DFT results

compound  symmetry  system  theory  result
NbTaSc2Ge2  P-4m2, #115  -  PBEsol+DMFT  maximum long-time d-shell magnetic moment in the paramagnetic phase 0.098 μB; maximum instantaneous local moment of a d shell 1.704 μB; QP mass enhancement 1.018
Nb  Im-3m  -1.5% uniaxial strain along [001]  PBEsol+DMFT  maximum long-time d-shell magnetic moment in the paramagnetic phase 0.127 μB; maximum instantaneous local moment of a d shell 1.744 μB; QP mass enhancement 1.118
RuSc2PbO6  R3, #146  +2% (0001) biaxial strain  PBEsol+DMFT  maximum long-time d-shell magnetic moment in the paramagnetic phase 1.729 μB; maximum instantaneous local moment of a d shell 2.079 μB
Ni2VZrGe4  P4mm, #99  keeping the ZrTiNi2Ge4 lattice  PBEsol+DMFT  maximum long-time d-shell magnetic moment in the paramagnetic phase 0.644 μB; maximum instantaneous local moment of a d shell 2.035 μB; QP mass enhancement 1.412
D03 GaFe3  -  -  PBEsol+DMFT  maximum long-time d-shell magnetic moment in the paramagnetic phase 2.353 μB; maximum instantaneous local moment of a d shell 2.630 μB
Al4Co5Ge  P4/mmm, #123  +1% strain along the [001] axis, no transverse cell relaxation  PBEsol+DMFT  maximum long-time d-shell magnetic moment in the paramagnetic phase 0.298 μB; maximum instantaneous local moment of a d shell 1.350 μB; QP mass enhancement 1.513
SrFeIrP2  I-4m2  -  PBEsol+DMFT  maximum long-time d-shell magnetic moment in the paramagnetic phase 0.187 μB; maximum instantaneous local moment of a d shell 1.698 μB; QP mass enhancement 1.178
Pd4W  I4/m, #87  -  PBEsol+DMFT  maximum long-time d-shell magnetic moment in the paramagnetic phase 0.024 μB; maximum instantaneous local moment of a d shell 0.770 μB; QP mass enhancement 1.027